First-principles data

Compound  Symmetry  Case  Functional  Remark  Result
Ti(C6H6)2(ads) on the mixed Si–Ti termination of C54-TiSi2(131) (unit cell edges a < b < c)  -  -  optB88-vdW//rev-vdW-DF2  the same calculation in rev-vdW-DF2 missed its lab check  adsorption energy (negative if bound) -1.49 eV; formation energy (against Ti(s), CH4(g) and H2(g)) 11.02 eV
Br/Mo(211) with 12.4 Br atoms nm⁻² adsorbed on the originally clean surface  -  reaction Br(g) → Br(surface), 0.97 nm^2 surface supercell  r2SCAN+rVV10  this method missed its lab check; a rebuilt layer, which a real surface needn't reach; r2SCAN+rVV10's magnetism here may be an artefact  mean reaction energy (from zero up to this coverage) -3.29 eV
Nd/Al co-doped SrTiO3 perovskite (6 Nd replacing Sr and 6 Al replacing Ti per 8 f.u.)  -  one quasi-random cell, stress-free, space group Amm2, pseudocubic axes a ≤ b ≤ c  r2SCAN+rVV10  not checked against measurements; omits the quantum motion that keeps real SrTiO3 non-polar; includes local shifts around the defects  mean polar displacement of Ti along a 0.000 Å; mean polar displacement of Ti along b 0.017 Å; mean polar displacement of Ti along c 0.017 Å; ionic polarization from formal charges 0.9 μC/cm²
amorphous SiBCN with 8% H (modelled as Si28B24N54C8H10)  -  reaction B-N + HBr → B-Br + H-N of one molecule with one B-N bond, at one 1.43 Å bond picked as typical, with the attacked B bonded to 2 N and 1 C, and the leaving N to 2 B and 1 Si at angles of 107° and 120° to the bond, at the transition state  r2SCAN+rVV10  the glass is a bond-switching model; the highest of 2 saddles; the attacked bond doesn't fully break  Bader charge of the attacked B 2.14 e; Bader charge of the leaving N -2.19 e; Bader charge of the molecule's Br -0.31 e; Bader charge of the transferred H 0.29 e
alpha-cristobalite SiO2 (101) surface carrying 4.9 × 10¹⁴ single silanols/cm²  -  band of the torsion of OH bonded to Hf (the lower in wavenumber of 2 such; one mode per cell) at the reacting site before the step O-Hf(C5H5)(OH)2* + H2O → O-Hf(OH)3* + CpH (earlier: HfCp(NMe2)3 binds at O-H and loses NMe2 as HNMe2, then H2O replaces the grafted group's NMe2 with OH, releasing HNMe2 (twice)), supercell cross-section 1.6 nm²  r2SCAN+rVV10  not checked against measurements; less sure, as it couples to atoms that were held  infrared intensity (per cell, field normal to the surface) 40 km/mol
amorphous HfO2 with a starting OH coverage of 6.7 nm⁻² and an adsorbed HCl loading of 6.7 nm⁻²  -  reaction HCl(g) → HCl(surface, split or whole), 1.20 nm^2 surface supercell  rev-vdW-DF2//r2SCAN+rVV10  not checked against measurements; a rebuilt layer, which a real surface needn't reach; one patch of a glass that a learned potential made  mean reaction energy (from 5.0 per nm² up to this coverage) -0.58 eV
4H-SiC  -  Sc at the Si position neighboring an O interstitial defect, 4H polytype, charge -1, Cs symmetry, atom: the defect's O, with 1 C, 1 Si and 1 Sc as neighbours  r2SCAN  -  on-site force constant (stiffest axis, with all other atoms held) 61.2 eV/Å²; on-site force constant (middle axis, with all other atoms held) 18.5 eV/Å²; on-site force constant (softest axis, with all other atoms held) 3.00 eV/Å²
amorphous oxide of Ga and Zn in the atomic ratio 5:1  -  O atom (bonded to 3 Ga; 3.11 Å from the defect) at an O vacancy holding one H (charge +1; as H on metal; the missing O was bonded to 3 Ga; nearest metals Ga at 1.8 Å, Ga at 2.1 Å, Ga at 2.9 Å, Ga at 3.1 Å and Ga at 3.7 Å)  LAK on r2SCAN geometries  such values missed their lab check; a learned potential made the glass; includes a lasting rearrangement of the glass  quadrupole coupling C_Q of ¹⁷O 4.81 MHz
ScAl2  Fd-3m  -  r2SCAN  not checked against measurements  bulk ballistic conductance per area at 300 K (along [001]) 0.534 ×10¹⁵ S/m²
aqueous Ge-Si scission with OH⁻ as the etching species (GeH2(SiH3)-SiH3 cluster for SiGe)  -  no further explicit waters, etchant at 1 mol/L, direct path with no adduct  LC-ωPBE-D3(BJ)/SMD//B3LYP-D4  this method missed its lab check; with so few waters the separated reactants lie too high, so the etchant seems too reactive  Gibbs energy of the reactant complex relative to the separated reactants (25 °C) 18.4 kJ/mol; Gibbs energy of the intermediate relative to the separated reactants (with the bond broken and a new group on the center, 25 °C) 66.1 kJ/mol; Gibbs energy of the second transition state relative to the separated reactants (H transfer, 25 °C) 86.6 kJ/mol; Gibbs energy of the product complex relative to the separated reactants (25 °C) 23.3 kJ/mol
bare β-Si3N4(10-10)  -  surface N atom (bonded to 3 Si; 2.0 Å below the adsorbate-free surface's top heavy atom) beside reacted aniline (split into C6H6N (on Si) and H (on N)), coverage 0.76 per nm²  PBEsol ΔSCF on r2SCAN+rVV10 geometries  its lab check passed, but had no case like this; other products may be lower  core-level N 1s binding energy (from the vacuum level of the adsorbate-free surface, calibrated to one measured line) 403.00 eV; core-level N 1s binding-energy shift (relative to the substrate's own line) -0.66 eV
Ir interstitial in a-Y2Si2O7  -  mean over the most stable site of each cell  DD-PBE0 on r2SCAN geometries  not checked against measurements; a learned potential made the glass  transition level above valence band (+3/+2) 3.30 eV; transition level above valence band (+2/+1) 3.51 eV; transition level above valence band (+1/-1) 4.78 eV
amorphous oxide with a metal composition of In:Ga:Zn = 2:1:2  -  Zn atom (neighbours O at 1.98, 2.02 and 2.07 Å; H at 1.67 Å; nearest metal Zn at 2.66 Å; 1.67 Å from the defect) at interstitial H (charge -1; as H on metal; nearest metals Zn at 1.7 Å, Zn at 1.7 Å, In at 3.2 Å, In at 3.2 Å and Zn at 3.5 Å)  r2SCAN  such values missed their lab check; a learned potential made the glass; usually not the lowest form at this charge  quadrupole coupling C_Q of ⁶⁷Zn -12.6 MHz; field-gradient asymmetry η 0.70
amorphous oxide of In and Ga in the atomic ratio 1:2  -  O atom (bonded to 1 In and 2 Ga; 2.56 Å from the defect) at interstitial H (charge -1; as a hydroxyl; nearest metals Ga at 2.4 Å, Ga at 2.4 Å, Ga at 2.5 Å, In at 2.6 Å and Ga at 3.1 Å)  LAK on r2SCAN geometries  such values missed their lab check; a learned potential made the glass; metals trap two of the electrons, and in HSE06 such forms are almost never as stable as charge +1; includes a lasting rearrangement of the glass  quadrupole coupling C_Q of ¹⁷O 5.56 MHz
2H-AlN  -  Zr at the Al position neighboring a N self-interstitial, most stable geometry for each charge state  HSE06  not checked against measurements  lowest principal value of the elastic dipole (positive if it expands the crystal) (charge +1, Fermi level at the valence band top) 20.3 eV; middle principal value of the elastic dipole (positive if it expands the crystal) (charge +1, Fermi level at the valence band top) 21.4 eV; highest principal value of the elastic dipole (positive if it expands the crystal) (charge +1, Fermi level at the valence band top) 30.7 eV
Ru  P63/mmc  randomly distributed substitutional Ta on Ru sites, N_defects/N_sites = 12.0/100  PBEsol  -  shortest distance from Ta to the nearest Ta 2.75 Å; shortest distance from Ta to the nearest Ru 2.55 Å; shortest distance from Ru to the nearest Ru 2.57 Å
layered hexagonal (held flat) AlN with Ca on 16.7% of the cation sites and Hf on 16.7% of the cation sites  -  clamped to the wurtzite phase's (0001) plane at +2% biaxial strain, one quasi-random Al32Ca8Hf8N48 cell  r2SCAN+rVV10  -  mean Bader charge of Al 2.50 e; mean Bader charge of Ca 1.38 e; mean Bader charge of Hf 2.32 e; mean Bader charge of N -2.29 e
polar orthorhombic ZrO2 (space group Pca2_1) with 6.25% of the cations replaced by La and 3.12% by W  -  σ = 0, one Zr29La2WO64 SQS supercell, coherent polarization reversal with polar/spacer layer exchange  r2SCAN+rVV10  -  mean travel of the anions relative to the cations 0.563 Å; effective charge of an anion over its travel -1.97 e
amorphous Ga-Zn oxide (Ga:Zn = 1:1)  -  Ga atom (with a share of the trapped electrons; neighbours O at 1.91, 1.92 and 2.05 Å; nearest metal Zn at 2.42 Å; 4.29 Å from the defect) at interstitial H (charge -1; as a hydroxyl; nearest metals Zn at 2.4 Å, Zn at 2.5 Å, Ga at 2.6 Å, Ga at 2.7 Å and Zn at 2.7 Å)  LAK on r2SCAN geometries  such values missed their lab check; a learned potential made the glass; metals trap two of the electrons; includes a lasting rearrangement of the glass  quadrupole coupling C_Q of ⁷¹Ga -26.1 MHz; field-gradient asymmetry η 0.63
bare α-Al2O3(1-102)  -  ordered monolayer of the carboxylic acid C13H26O2 (R-COOH → RCOO* + H*, R = dodecyl, H* on a surface anion)  BEEF-vdW on rev-vdW-DF2 geometries  not checked against measurements; a small difference, which magnifies errors  reaction energy per added molecule (on going from 2.74 to 4.11 per nm², negative if favourable) -3.3 eV
GaAs(110) with all Ga on-top sites singly occupied by OH and all As on-top sites by H  -  band of the antisymmetric deformation of CH3 bonded to Si (6 modes per cell) at the reacting site after the step O-H* + SiMe3(NMe2) → O-SiMe3* + HNMe2, supercell cross-section 1.4 nm²  r2SCAN+rVV10  not checked against measurements; the product may have lower forms  infrared intensity (per cell, field normal to the surface) 7.6 km/mol
TaSi2  P6222  freestanding 0.78-nm-thick (10-10)-oriented thin film, 11 atomic layers, symmetric Si termination, as-cut d12 = 0.66 Å to the subsurface Si layer, T = 300 K, I ∥ [0001]  RPBE on rescaled r2SCAN geometries  not checked against measurements  ballistic conductance per width (Fermi level shifted by -0.2 eV) 5.44 G₀/nm; ballistic conductance per width (Fermi level shifted by -0.1 eV) 4.18 G₀/nm; ballistic conductance per width (Fermi level shifted by +0.1 eV) 3.56 G₀/nm; ballistic conductance per width (Fermi level shifted by +0.2 eV) 3.21 G₀/nm
isolated slab with 6 metal-atom layers built from bulk antipolar Pbca ZrO2 in the (100) orientation  -  hkl relative to a 10.1 Å × 5.3 Å × 5.1 Å cell, unpassivated  r2SCAN+rVV10  not checked against measurements; it may have no barrier to the lower form; only metastable  surface energy (mean of both faces) 2.12 J/m²; energy relative to the bulk monoclinic (P21/c) phase 610.7 meV per cation; energy above the lowest structure found for this film 53 meV per cation; magnitude of the difference between its faces' vacuum levels 0.00 eV
interstitially dissolved S in the subsurface region of NiSi(010) terminated by Ni and Si  -  lattice setting b < a < c, 1.7 × 10¹⁴ S atoms/cm², most stable site at depth ≤ 2.15 Å  RPBE on rescaled rev-vdW-DF2 geometries  the same calculation in rev-vdW-DF2 missed its lab check on pure metals; metastable, as a structure with a displaced host atom lies over 1 eV lower  absorption energy (S taken from gaseous H2S minus H2, negative if exothermic) 2.72 eV; energy relative to S on the surface 4.19 eV